Simulation summary

dissociation of adsorbed COH into adsorbed CO and H on Rh(100)
functional: harmonic transition-state theory on r²SCAN+rVV10//rev-vdW-DF2
remark: the same calculation in rev-vdW-DF2 missed its lab check on barriers
log10 kf(200 °C) in s⁻¹: 3.1
log10 kf(300 °C) in s⁻¹: 4.7
log10 kf(400 °C) in s⁻¹: 5.9
log10 of the reverse rate coefficient in s⁻¹ per surface site at 300 °C, for unit coverages of the reacting species: -2.1